Simulation summary

Formula	Space group	Case	Method	Result
Mg2Cd2S2TeSe	Pm	-	DFT-PBEsol	median optical excitation energy 5.260 eV
InAl3Se4	P63mc	-	SCAN	median optical excitation energy 5.452 eV
Mg3Nb2O8	C2/m	-1% uniaxial strain parallel to [100]	DFT-r2SCAN	median optical excitation energy 8.731 eV; strain energy 0.610 meV atom⁻¹; tension-positive uniaxial stress -1.539 GPa
CsTaF6	R-3m	on the lattice of RbTaF6	DFT-PBEsol	median optical excitation energy 12.52 eV
SnGeO2	Pc	(010) in-plane biaxial strain of +0.5%	r2SCAN+rVV10	median optical excitation energy 5.002 eV; strain energy 0.040 meV atom⁻¹; average in-plane stress (tensile positive) 0.331 GPa
chalcopyrite copper aluminum sulfide	-	(110) in-plane biaxial strain of +1%	DFT-r2SCAN	median optical excitation energy 6.815 eV; strain energy 1.733 meV atom⁻¹; average in-plane stress (tensile positive) 1.602 GPa
SrCuSeF	P4/nmm	-	HLE17	median optical excitation energy 6.393 eV
PbZrS3	Pm-3m	-	HSE06+BSE	median optical excitation energy 3.073 eV
ThTeF2	Pmmn	-	SCAN+rVV10	median optical excitation energy 4.955 eV
Al3InN4	Pm-3m	-	TASK	median optical excitation energy 10.14 eV
In3Al2AsSb4	Imm2	fixed In3Ga2AsSb4 cell	DFT-PBEsol	median optical excitation energy 3.084 eV
Li2CuSbS4	Pc	(001) in-plane biaxial strain of +1%	DFT-PBEsol	median optical excitation energy 4.037 eV; strain energy 0.747 meV atom⁻¹; average in-plane stress (tensile positive) 0.657 GPa